Task: estimate the r²SCAN on HSE06 geometries result for Re_Si in 4H-carborundum in No. 186 (4H polytype, charge +1, spin 1, on the quasi-cubic site of Si, about C3v symmetry, nucleus: Re with 4 C at 1.97 to 1.99 Å, part of the defect and with the most spin) (remark: transition-metal guests' couplings missed their lab check; the orbital term is left out, and may be large).
Answer: anisotropic ¹⁸⁷Re hyperfine constant b (A∥ = a + 2b) 14.6 MHz